When CrSBr in F-43m is calculated with r2SCAN+rVV10, the ΔE_f is -1.0 eV per atom.